Computed values

According to HSE06, Ag2CrH2F8 in #12 has a theoretical energy gap for one spin direction of 6.15 eV. According to r²SCAN+U shifted to the HSE06 gap, LuCr4Am3O12 in #6 has an index of refraction at 589 nm almost perpendicular to the ab-plane of 2.22, a refractive index n at 3° from [100] (λ = 589 nm) of 2.27 and a refractive index along the b axis at 589 nm of 2.29.